{"formula": "gaseous WHF2⁺", "case": "triplet, cation of: difluorohydridotungsten", "xc": "ωB97X-D3(BJ)", "zero point energy (ZPE) [eV]": 0.296}
{"formula": "gaseous IrO2Cl", "case": "name: chlorodioxoiridium", "xc": "ωB97X-D3(BJ)", "zero point energy (ZPE) [eV]": 0.202}
{"formula": "gaseous YHCl2⁻", "case": "doublet, anion of: dichlorohydridoyttrium", "xc": "ωB97X-D3(BJ)", "zero point energy (ZPE) [eV]": 0.164}
{"formula": "gaseous Bi(NH2)3⁺", "case": "doublet, cation of: triamidobismuth", "xc": "ωB97X-D3(BJ)", "zero point energy (ZPE) [eV]": 2.022}